InZnPtBa (No. 160), +1.5% uniaxial strain along [0001] by PBEsol → density of states N(E) averaged over approximately EF ± 0.2 eV 0.488 states/eV per atom, Fermi velocity averaged over the Fermi surface 4.824 10⁵ m/s, ΔE vs. the undeformed cell 0.760 meV per atom, tension-positive uniaxial stress 0.747 GPa
Rh3Al5 (P4mm) by r2SCAN+SOC → density of states N(E) averaged over approximately EF ± 0.2 eV 0.431 states/eV per atom
AgCuAl6 (Fm-3m) by SCAN (remark: doubtful) → density of states N(E) averaged over approximately EF ± 0.2 eV 0.403 states/eV per atom
La2AgSi (Fm-3m) by HSE06 → density of states N(E) averaged over approximately EF ± 0.2 eV 0.681 states/eV per atom, Fermi velocity averaged over the Fermi surface 3.038 10⁵ m/s
Al3AgTi2 (No. 65) by PBEsol → density of states N(E) averaged over approximately EF ± 0.2 eV 0.535 states/eV per atom, Voigt–Reuss–Hill shear modulus 67.90 GPa, E_VRH 171.2 GPa, polarization-averaged intraband plasma energy 3.571 eV, ⟨ρλ⟩ (orientational average) 16.75 10⁻¹⁶ Ω m², Poisson's ratio (Hill) 0.260
Pt3Se4Te2 (No. 156), at 0.5 GPa by MN15-L → density of states N(E) averaged over approximately EF ± 0.2 eV 0.293 states/eV per atom
NbRu7 (Fmm2) by optB88-vdW → density of states N(E) averaged over approximately EF ± 0.2 eV 0.872 states/eV per atom
LiZrMg2 (No. 123), on the lattice of Mg2ZrCu by HSE06 → density of states N(E) averaged over approximately EF ± 0.2 eV 0.624 states/eV per atom, Fermi velocity averaged over the Fermi surface 5.158 10⁵ m/s
LaSc2Ga3 (P4/mmm), -1.6% biaxial strain in the (001) plane by WC → density of states N(E) averaged over approximately EF ± 0.2 eV 0.519 states/eV per atom
SnRuMg2 (No. 194), on the lattice of Mg2RuGa by rSCAN → density of states N(E) averaged over approximately EF ± 0.2 eV 0.524 states/eV per atom
PbTa2 (No. 139), -3.6% biaxial strain in the (110) plane by PBEsol+SOC → density of states N(E) averaged over approximately EF ± 0.2 eV 0.407 states/eV per atom, Fermi velocity averaged over the Fermi surface 4.506 10⁵ m/s
C11b PdTi2 by r2SCAN+SOC → density of states N(E) averaged over approximately EF ± 0.2 eV 0.588 states/eV per atom, Fermi velocity averaged over the Fermi surface 4.483 10⁵ m/s
Al2Ni4ZrY (No. 187) by HSE12s+SOC → density of states N(E) averaged over approximately EF ± 0.2 eV 0.561 states/eV per atom
BaIr2B2 (Fddd) by r²SCAN → density of states N(E) averaged over approximately EF ± 0.2 eV 0.201 states/eV per atom
1T-manganese diselenide, +2.25% biaxial strain in the (0001) plane, other dimensions held by rVV10 → density of states N(E) averaged over approximately EF ± 0.2 eV 0.471 states/eV per atom, Fermi velocity averaged over the Fermi surface 2.815 10⁵ m/s, spin polarization near the Fermi level -5.28 %, largest atomic spin magnetic moment 3.133 Bohr magnetons, ΔE vs. the undeformed cell 6.511 meV per atom, mean in-plane stress σ∥ (positive = tensile) 2.270 GPa [experimental value: unstrained MnSe2 (pyrite, Pa-3): ordered moment = 5 μB (for Mn)]
ordered PtGa0.25Al0.75 (No. 123) by AM05 → density of states N(E) averaged over approximately EF ± 0.2 eV 0.346 states/eV per atom
WNbSi (No. 69) by r2SCAN+SOC → density of states N(E) averaged over approximately EF ± 0.2 eV 0.727 states/eV per atom
AlBNP (No. 25), +2.4% uniaxial strain along [001] by LDA → density of states N(E) averaged over approximately EF ± 0.2 eV 0.179 states/eV per atom, Fermi velocity averaged over the Fermi surface 8.056 10⁵ m/s, ΔE vs. the undeformed cell 3.846 meV per atom, tension-positive uniaxial stress 4.554 GPa
PdPtY2 (No. 225) by MS2 → density of states N(E) averaged over approximately EF ± 0.2 eV 0.558 states/eV per atom, Fermi velocity averaged over the Fermi surface 6.761 10⁵ m/s
ZnSbSe (Pmn21) by HSE06 → density of states N(E) averaged over approximately EF ± 0.2 eV 0.268 states/eV per atom
Nb3In (Pm-3n), -1% biaxial strain in the (110) plane by PBEsol → density of states N(E) averaged over approximately EF ± 0.2 eV 1.440 states/eV per atom, ΔE vs. the undeformed cell -0.968 meV per atom, mean in-plane stress σ∥ (positive = tensile) -0.518 GPa
NiSc2P (No. 38) by r²SCAN → density of states N(E) averaged over approximately EF ± 0.2 eV 0.576 states/eV per atom, Fermi velocity averaged over the Fermi surface 2.783 10⁵ m/s
Au3Zr2Mg (No. 123) by HISS → density of states N(E) averaged over approximately EF ± 0.2 eV 0.562 states/eV per atom
Ti6AlSi (P-6m2) by HSE06 → density of states N(E) averaged over approximately EF ± 0.2 eV 0.426 states/eV per atom
Mn2B (I4/mcm) by BLYP → density of states N(E) averaged over approximately EF ± 0.2 eV 0.954 states/eV per atom
platinum (Pt) (No. 225) by rSCAN → density of states N(E) averaged over approximately EF ± 0.2 eV 1.774 states/eV per atom, Fermi velocity averaged over the Fermi surface 4.352 10⁵ m/s
ordered Ga0.4Al0.6 (No. 166) by HSE06 → density of states N(E) averaged over approximately EF ± 0.2 eV 0.354 states/eV per atom
AlInCaGe2 (No. 156) by WC → density of states N(E) averaged over approximately EF ± 0.2 eV 0.131 states/eV per atom
TiAl2 (Cmmm), -1% biaxial strain in the (100) plane by HSE06 → density of states N(E) averaged over approximately EF ± 0.2 eV 0.290 states/eV per atom, ΔE vs. the undeformed cell 2.432 meV per atom, mean in-plane stress σ∥ (positive = tensile) -2.539 GPa
CdLa2N2 (I4/mmm) by r²SCAN → density of states N(E) averaged over approximately EF ± 0.2 eV 0.291 states/eV per atom, polarization-averaged intraband plasma energy 2.789 eV, in-plane Drude plasma frequency 2.035 eV, Drude plasma frequency for light polarized along c 3.880 eV, ⟨ρλ⟩ (orientational average) 28.70 10⁻¹⁶ Ω m², ρ0λ within the basal plane 46.64 10⁻¹⁶ Ω m²
HfZrCSe (P63mc), on the lattice of HfZrCS by r²SCAN → density of states N(E) averaged over approximately EF ± 0.2 eV 0.168 states/eV per atom
Al3CoRu2 (No. 123) by HSE06 → density of states N(E) averaged over approximately EF ± 0.2 eV 0.352 states/eV per atom, Voigt–Reuss–Hill shear modulus 132.7 GPa, E_VRH 329.9 GPa, C11 387.5 GPa, C12 115.6 GPa, C13 131.8 GPa